r²SCAN+rVV10 predicts that triclinic C₃₀H₂₈N₂O₁₄Zn₃ [P1̄] has an electron density of states mass of 13 m_e, an effective density of conduction states at 300 K of 1.2e+21 per cm³, a distance to the next conduction band of 0.06 eV, a hole density of states mass of 12 m_e, an effective density of valence states at 300 K of 1e+21 per cm³ and a distance to the next valence band of 0.15 eV.

r²SCAN+U gives rhombohedral AgCoF₃ [R3̄c] an electron density of states mass of 0.48 m_e, an effective density of conduction states at 300 K of 8.3e+18 per cm³, a distance to the next conduction band of its spin of 1.74 eV, a hole mass of 6.8 m_e, a hole density of states mass of 12 m_e and an effective density of valence states at 300 K of 1e+21 per cm³.

r²SCAN+rVV10 predicts that tetragonal Cs₂ReIBr₅ [I4mm] has an electron density of states mass of 3.2 m_e, an effective density of conduction states at 300 K of 1.4e+20 per cm³, a distance to the next conduction band of its spin of 0.04 eV, a hole mass of 3.0 m_e, a hole density of states mass of 5.1 m_e and an effective density of valence states at 300 K of 2.9e+20 per cm³.

r²SCAN+rVV10 predicts that K2LiLuAs2 [Ibam] has an electron density of states mass of 2.4 m_e, an effective density of conduction states at 300 K of 9.3e+19 per cm³, a distance to the next conduction band of 0.26 eV, a hole mass of 0.84 m_e, a hole density of states mass of 1.6 m_e and an effective density of valence states at 300 K of 5.2e+19 per cm³.

DFT (r2SCAN) gives rhombohedral Li₂PbNpO₆ [R3] an electron density of states mass of 1.4 m_e, an effective density of conduction states at 300 K of 4.3e+19 per cm³, a distance to the next conduction band of its spin of 0.76 eV, a hole density of states mass of 35 m_e, an effective density of valence states at 300 K of 5.2e+21 per cm³ and a distance to the next valence band of its spin of 0.44 eV.

r²SCAN+U gives Cu3MnV4O14 [P1] an electron density of states mass of 7.3 m_e, an effective density of conduction states at 300 K of 5e+20 per cm³, a distance to the next conduction band of its spin of 0.04 eV, a hole mass of 27 m_e, a hole density of states mass of 14 m_e and an effective density of valence states at 300 K of 1.3e+21 per cm³.

DFT (r2SCAN) predicts that NaLiPdSe2 [Cmc21] has an electron density of states mass of 3.1 m_e, an effective density of conduction states at 300 K of 1.3e+20 per cm³, a distance to the next conduction band of 0.03 eV, a hole mass of 1.2 m_e, a hole density of states mass of 1.1 m_e and an effective density of valence states at 300 K of 3.1e+19 per cm³.

r²SCAN+rVV10 gives monoclinic Rb₃GdI₆ [C2] an electron density of states mass of 25 m_e, an effective density of conduction states at 300 K of 3e+21 per cm³, a distance to the next conduction band of its spin of 0.04 eV, a distance to the conduction bottom of the other spin of 0.91 eV, a hole mass of 4.6 m_e and a hole density of states mass of 5.1 m_e.

r²SCAN+rVV10 gives RbBaUSe4 [I4mm] an electron density of states mass of 6.3 m_e, an effective density of conduction states at 300 K of 4e+20 per cm³, a distance to the next conduction band of its spin of 0.00 eV, a hole mass of 0.75 m_e, a hole density of states mass of 1.2 m_e and an effective density of valence states at 300 K of 3.5e+19 per cm³.

r²SCAN+rVV10 gives rhombohedral CsPrS₂ [R3̄m] an electron density of states mass of 1.2 m_e, an effective density of conduction states at 300 K of 3.4e+19 per cm³, a distance to the next conduction band of 2.32 eV, a hole mass of 1.1 m_e, a hole density of states mass of 2.0 m_e and an effective density of valence states at 300 K of 7.3e+19 per cm³.

r²SCAN+U gives orthorhombic CoFeCrO₄ [Imma] an electron density of states mass of 6.6 m_e, an effective density of conduction states at 300 K of 4.2e+20 per cm³, a distance to the next conduction band of its spin of 0.03 eV, a distance to the conduction bottom of the other spin of 0.57 eV, a hole mass of 2.6 m_e and a hole density of states mass of 4.8 m_e.

r²SCAN+rVV10 predicts that Rb3SbO4 [I-42m] has an electron density of states mass of 0.48 m_e, an effective density of conduction states at 300 K of 8.3e+18 per cm³, a distance to the next conduction band of 3.27 eV, a hole mass of 5.8 m_e, a hole density of states mass of 5.7 m_e and an effective density of valence states at 300 K of 3.4e+20 per cm³.

r²SCAN+rVV10 gives triclinic C₁₄H₁₀O₂N₄ [P1̄] an electron density of states mass of 3.8 m_e, an effective density of conduction states at 300 K of 1.8e+20 per cm³, a distance to the next conduction band of 0.45 eV, a hole mass of 5.1 m_e, a hole density of states mass of 7.2 m_e and an effective density of valence states at 300 K of 4.9e+20 per cm³.

r²SCAN+U+rVV10 gives K2CdVCl6 [Fm-3m] an electron density of states mass of 0.71 m_e, an effective density of conduction states at 300 K of 1.5e+19 per cm³, a distance to the next conduction band of its spin of 0.22 eV, a hole mass of 4.6 m_e, a hole density of states mass of 5.2 m_e and an effective density of valence states at 300 K of 3e+20 per cm³.

DFT (r2SCAN) gives monoclinic CuAuSe₂S₂ [P2₁/m] an electron density of states mass of 1.0 m_e, an effective density of conduction states at 300 K of 2.5e+19 per cm³, a distance to the next conduction band of 0.73 eV, a hole mass of 0.87 m_e, a hole density of states mass of 1.5 m_e and an effective density of valence states at 300 K of 4.8e+19 per cm³.

r²SCAN+rVV10 gives triclinic C₁₈H₃₂N₈O₂ [P1̄] an electron density of states mass of 16 m_e, an effective density of conduction states at 300 K of 1.6e+21 per cm³, a distance to the next conduction band of 1.50 eV, a hole mass of 38 m_e, a hole density of states mass of 16 m_e and an effective density of valence states at 300 K of 1.5e+21 per cm³.

r²SCAN+rVV10 gives triclinic C₆H₁₀INO₂ [P1̄] an electron density of states mass of 5.2 m_e, an effective density of conduction states at 300 K of 3e+20 per cm³, a distance to the next conduction band of 0.58 eV, a hole mass of 5.1 m_e, a hole density of states mass of 6.0 m_e and an effective density of valence states at 300 K of 3.7e+20 per cm³.

r²SCAN+rVV10 predicts that PbHgI2 [R3m] has an electron density of states mass of 0.33 m_e, an effective density of conduction states at 300 K of 4.8e+18 per cm³, a distance to the next conduction band of 0.87 eV, a hole mass of 0.53 m_e, a hole density of states mass of 0.51 m_e and an effective density of valence states at 300 K of 9.1e+18 per cm³.

DFT (r2SCAN) gives orthorhombic K₂BeF₄ (potassium tetrafluoroberyllate) [Pnma] an electron density of states mass of 0.57 m_e, an effective density of conduction states at 300 K of 1.1e+19 per cm³, a distance to the next conduction band of 1.44 eV, a hole mass of 15 m_e, a hole density of states mass of 11 m_e and an effective density of valence states at 300 K of 8.8e+20 per cm³.

r²SCAN+rVV10 predicts that monoclinic Np₂ZrS₆ [C2/m] has an electron density of states mass of 12 m_e, an effective density of conduction states at 300 K of 1e+21 per cm³, a distance to the next conduction band of its spin of 0.00 eV, a hole mass of 3.1 m_e, a hole density of states mass of 4.1 m_e and an effective density of valence states at 300 K of 2.1e+20 per cm³.

r²SCAN+rVV10 gives Ca6As2PN [P21/c] an electron density of states mass of 0.37 m_e, an effective density of conduction states at 300 K of 5.6e+18 per cm³, a distance to the next conduction band of 0.03 eV, a hole mass of 1.4 m_e, a hole density of states mass of 1.5 m_e and an effective density of valence states at 300 K of 4.4e+19 per cm³.

DFT (r2SCAN) predicts that Cu2PdF6 [C2/c] has an electron density of states mass of 5.9 m_e, an effective density of conduction states at 300 K of 3.6e+20 per cm³, a distance to the next conduction band of its spin of 0.09 eV, a hole mass of 27 m_e, a hole density of states mass of 21 m_e and an effective density of valence states at 300 K of 2.4e+21 per cm³.

DFT (r2SCAN) predicts that monoclinic RbHB₂P₂O₉ [P2₁/c] has an electron density of states mass of 0.55 m_e, an effective density of conduction states at 300 K of 1e+19 per cm³, a distance to the next conduction band of 0.84 eV, a hole mass of 24 m_e, a hole density of states mass of 19 m_e and an effective density of valence states at 300 K of 2e+21 per cm³.

r²SCAN+rVV10 gives tetragonal CsLi₂SbS₄ [I4̄2m] an electron density of states mass of 0.73 m_e, an effective density of conduction states at 300 K of 1.6e+19 per cm³, a distance to the next conduction band of 1.67 eV, a hole mass of 2.3 m_e, a hole density of states mass of 7.2 m_e and an effective density of valence states at 300 K of 4.9e+20 per cm³.

DFT (r2SCAN) gives monoclinic BiTeO₄ [Cc] an electron density of states mass of 1.2 m_e, an effective density of conduction states at 300 K of 3.1e+19 per cm³, a distance to the next conduction band of 0.16 eV, a hole mass of 1.7 m_e, a hole density of states mass of 4.3 m_e and an effective density of valence states at 300 K of 2.2e+20 per cm³.

r²SCAN+rVV10 predicts that Ge3TeSe2 [P3m1] has an electron density of states mass of 0.80 m_e, an effective density of conduction states at 300 K of 1.8e+19 per cm³, a distance to the next conduction band of 0.41 eV, a hole mass of 0.34 m_e, a hole density of states mass of 1.4 m_e and an effective density of valence states at 300 K of 4e+19 per cm³.

DFT (r2SCAN) gives K2TeO2F4 [I4/m] an electron density of states mass of 0.92 m_e, an effective density of conduction states at 300 K of 2.2e+19 per cm³, a distance to the next conduction band of 3.96 eV, a hole mass of 12 m_e, a hole density of states mass of 30 m_e and an effective density of valence states at 300 K of 4.1e+21 per cm³.

DFT (r2SCAN) gives trigonal ZnBeSe₂ [P3m1] an electron density of states mass of 0.20 m_e, an effective density of conduction states at 300 K of 2.2e+18 per cm³, a distance to the next conduction band of 0.68 eV, a hole mass of 0.89 m_e, a hole density of states mass of 1.5 m_e and an effective density of valence states at 300 K of 4.6e+19 per cm³.

r²SCAN+U+rVV10 gives trigonal TlNiSbCl₆ [P312] an electron density of states mass of 13 m_e, an effective density of conduction states at 300 K of 1.2e+21 per cm³, a distance to the next conduction band of its spin of 0.02 eV, a hole mass of 2.4 m_e, a hole density of states mass of 2.2 m_e and an effective density of valence states at 300 K of 7.9e+19 per cm³.

r²SCAN+rVV10 predicts that monoclinic KCrP₂Se₃S₄ [C2] has an electron density of states mass of 5.7 m_e, an effective density of conduction states at 300 K of 3.4e+20 per cm³, a distance to the next conduction band of its spin of 0.00 eV, a hole mass of 1.4 m_e, a hole density of states mass of 5.5 m_e and an effective density of valence states at 300 K of 3.3e+20 per cm³.

r²SCAN+U+rVV10 gives triclinic RbCrCl₃ [P1̄] an electron density of states mass of 11 m_e, an effective density of conduction states at 300 K of 9e+20 per cm³, a distance to the next conduction band of its spin of 0.02 eV, a hole mass of 28 m_e, a hole density of states mass of 16 m_e and an effective density of valence states at 300 K of 1.6e+21 per cm³.

r²SCAN+rVV10 predicts that triclinic C₁₄H₁₈N₂O [P1̄] has an electron density of states mass of 9.7 m_e, an effective density of conduction states at 300 K of 7.6e+20 per cm³, a distance to the next conduction band of 0.00 eV, a hole mass of 4.6 m_e, a hole density of states mass of 5.4 m_e and an effective density of valence states at 300 K of 3.2e+20 per cm³.